Compound & Space group & Case & Method & Remark & Result \\
\hline
Sr2Cu3Ga4Ge & P-4m2 & substitutional In impurity at the Ge site, substitution level 1/4 & HISS & - & density of electronic states g(E) within roughly 0.4 eV on either side of the Fermi level 0.314 states/eV per atom \\
Cd2HgTe3 & Cm & substitutional Bi impurity at the Hg site (site 1 of 2), substitution level 1/6 & DFT-HSE06 & - & calculated largest eigenvalue gap in the neighborhood of the Fermi level 1.147 eV; calculated electronic gap between occupied and empty levels 0.000 eV \\
V2Rh3 & Immm & (010)-oriented surface, 7.1-Å-thick slab & DFT-HSE06 & doubtful: it includes the strain energy of another functional's geometry & specific surface energy 2.80 J m-2 \\
SbSe2 & C2/m & 2D form, 4 ML & LDA+SOC & - & electron affinity 4.39 eV \\
Ba2MgB2S6 & C2/m & neutral B vacancy, 33-atom cell, from the pure elements & PET-OMat-S (machine-learned potential) & - & defect formation enthalpy ΔHf 2.55 eV \\
RhNi4 & I4/mmm & (110)-oriented surface, 3.6-Å-thick slab & DFT-PBEsol & - & density of electronic states g(E) within roughly 0.2 eV on either side of the Fermi level 1.883 states/eV per atom; spin polarization P close to the Fermi level -55.80 %; maximum local spin moment 0.916 μ_B \\
Cu2Co2Cl6IBr & P1 & - & DFT (LDA) & - & calculated VBM–CBM gap 0.00 eV \\
Ni2Cu3Al3 & P-62m & substitutional In impurity at the Al site, substitution level 1/9 & DFT-PBEsol & - & energy of substitution 1.21 eV \\
Rb2KCoH6 & Fm-3m & neutral native H interstitial, pure-element reservoirs, 40-atom supercell & r2SCAN+rVV10 & - & defect formation enthalpy ΔHf 1.59 eV \\
Pt4Se5STe2 & P1 & - & BEEF-vdW & doubtful: it includes the strain energy of another functional's geometry & formation energy -0.30 eV per atom \\
Ba5Ag2Sn & Fmmm & - & DFT (LDA) & - & density of electronic states g(E) within roughly 0.4 eV on either side of the Fermi level 0.857 states/eV per atom \\
TaNi5 & Cmmm & - & PET-OMat-S (machine-learned potential) & - & cell volume per atom 11.8 Å3/atom \\
Ta7Nb & I4/mmm & (100)-oriented surface, 4.6-Å-thick slab & vdW-DF2 & doubtful: it includes the strain energy of another functional's geometry & specific surface energy 1.99 J m-2 \\
Ga3AlN3P & R3m & substitutional As impurity at the N site, substitution level 1/12 & DFT-HSE06 & doubtful: it includes the strain energy of another functional's geometry & energy of substitution 1.04 eV \\
MnPt3Cu & Cmcm & - & HSE12s & not the ground state & calculated VBM–CBM gap 0.00 eV \\
Fe6AlGe & P-6m2 & neutral Al-on-Fe antisite (site 2 of 2), 24 atoms per supercell & PBEsol+DMFT & - & highest long-lived on-site d-electron moment in the paramagnetic (PM) phase 1.588 μ_B; highest instantaneous on-site magnetic moment of the d electrons 2.237 μ_B \\